First-principles data

* non-crystalline HfOF2, reaction Hf* + 4 F* + HBr(g) → Hf vacancy + HfF3Br(g) + HF(g) at a top Hf atom (originally bonded to 6 F), 1.39 nm² cell: RPBE//r2SCAN+rVV10 (remark: r2SCAN+rVV10 missed its lab check on which materials etch; one site of one small amorphous model) total reaction energy per atom removed 0.98 eV
* C at the Σ9 (111)/(-1-15)[1-10] asymmetric tilt grain boundary in fcc Cu, interstitial, 3.01 solute atoms per nm²: DFT (r2SCAN) (remark: a lower structure may exist) closest C-Cu approach 2.02 angstrom, QTAIM (Bader) atomic charge of the C solute -0.93 e, solute-induced expansion normal to the boundary (relative to the clean boundary) 0.18 angstrom